First-principles data

formula, case, functional, remark, ⁶⁷Zn quadrupolar coupling constant C_Q [MHz]
low-density amorphous structure of InGaZnO₄ at 5.53 grams per cubic centimetre, "Zn atom (bonded to 4 O; 3.76 Å from the defect) at an O vacancy (charge 0; the missing O was bonded to 3 In and 1 Zn; nearest metals In at 1.7 Å, Zn at 2.0 Å, In at 2.5 Å, In at 2.9 Å and In at 2.9 Å)", LAK on r²SCAN geometries, "such values missed their lab check; a learned potential made the glass; the sign means little, as η is near 1", 24.2